Ru4 Si3 in Pnma; r2SCAN+rVV10//rev-vdW-DF2; enthalpy of formation at 298 K (harmonic approximation): -0.564 eV per atom
ZrCl in R-3m; r2SCAN+rVV10//rev-vdW-DF2 (remark: not checked against measurements; its phonons are doubtful); harmonic formation enthalpy at 298 K relative to solid Zr and gaseous Cl2 at 1 bar: -1.584 eV per atom